Simulation summary

Q: What does evGW0@r2SCAN give for C<sub>6</sub>H<sub>8</sub>N<sub>2</sub> (space group P2<sub>1</sub>/c, No. 14) (at 4.5 GPa)?
A: The calculated min. direct gap is 5.219 eV.

Task: estimate the r²SCAN result for Bi<sub>2</sub>Si<sub>3</sub>O<sub>9</sub> (space group P6<sub>3</sub>/m, No. 176).
Answer: conduction-band effective mass 0.85 m₀

Q: What does WC give for BaPbGe<sub>2</sub>O<sub>6</sub> (space group Fm-3m, No. 225)?
A: The B<sub>0</sub> is 171 GPa.

Q: What does r²SCAN give for a free-standing 2D crystal of ScSbSe<sub>3</sub> (+0.8% biaxial strain in its plane)?
A: The calculated min. direct gap is 1.573 eV.

Task: estimate the PET-MAD-S 1.6 (machine-learned potential) result for Ba4RhAg3 (space group R-3m) (remark: without LO-TO splitting).
Answer: maximum zone-center phonon frequency (no LO-TO splitting) 98 1/cm

Q: What does PET-OMAD-S (machine-learned potential) give for Zr<sub>2</sub>Nb<sub>2</sub>CN (space group P3m1, No. 156)?
A: The minimum optical phonon frequency ω<sub>min</sub> at the Γ point (imaginary modes negative) is 47.53 1/cm.

Task: estimate the HSEsol result for EuPd<sub>2</sub>Si<sub>2</sub> (space group P4/nmm, No. 129).
Answer: magnetic moment per atom 1.41 μ_B/atom

Experiment gives ZnS (zincblende, F-43m) a band gap of 3.54 eV (300 K, direct).
Task: estimate the BEEF-vdW result for zinc monosulfide (space group P4<sub>2</sub>/mnm, No. 136).
Answer: calculated band gap 2.22 eV

Q: What does evGW0@r2SCAN give for Ba<sub>3</sub>Sc<sub>2</sub>Bi<sub>4</sub> (space group C2/m, No. 12) (+1.5% biaxial strain in the (100) plane, other dimensions held) (remark: doubtful: the step to a band edge, which was taken from another method's bands, may not hold here)?
A: The calculated band gap is 1.17 eV.

Measurements on unstrained ZnTe (zincblende, F-43m) find a hole mass of 0.68 m_e (300 K).
Q: What does r²SCAN give for zinc telluride (space group P6<sub>4</sub>22, No. 181) (-3% biaxial strain in the (10-10) plane, other dimensions held)?
A: The harmonic mean of the directional hole effective masses is 0.218 m₀, the E<sub>strain</sub> is 21.91 meV atom⁻¹ and the average in-plane normal stress (+ tensile, − compressive) is -4.698 GPa.

Q: What does GGA-PBEsol give for IrNi<sub>5</sub>CuAg (space group Immm, No. 71)?
A: The D<sub>calc</sub> is 11.59 g/cc, the avg. NN distance r<sub>NN</sub> is 2.541 Å, the lattice parameter a is 5.082 Å, the length of lattice vector b is 5.222 Å, the lattice parameter c is 7.099 Å and the average of the 12 shortest interatomic distances from the Ag site is 2.554 Å.

Task: estimate the r²SCAN result for YNbN<sub>2</sub> (space group P3m1, No. 156) (P3m1 order with 25% unlike pairs).
Answer: N(E) within ~0.4 eV of E<sub>F</sub> 0.192 states/eV per atom and configurational energy (P63/mmc ordering taken as zero) 153.8 meV atom⁻¹

Q: What does GGA-PBEsol give for HfCrN (space group P4/nmm, No. 129)?
A: The B<sub>0</sub> is 269 GPa.

Q: What does GGA-PBEsol give for zinc-blende Sn<sub>0.5</sub>Ge<sub>0.5</sub>?
A: The Voigt-Reuss-Hill Poisson ratio ν<sub>VRH</sub> is 0.255, the Vickers hardness predicted by an empirical model is 4.704 GPa, the longitudinal wave speed c<sub>L</sub> in a polycrystal is 4.123 km s⁻¹, the speed of sound (shear waves, polycrystal) is 2.364 km s⁻¹ and the Debye temperature from elastic constants is 256.0 K.

Q: What does r²SCAN give for IrCu<sub>3</sub>Al<sub>4</sub> (space group P4/mmm, No. 123)?
A: The formation energy per atom is -0.41 eV/atom.

Task: estimate the GGA-PBEsol result for W<sub>2</sub>Pt<sub>5</sub>Ge<sub>3</sub>Si<sub>5</sub> (space group R3m, No. 160).
Answer: formation energy per atom -0.06 eV/atom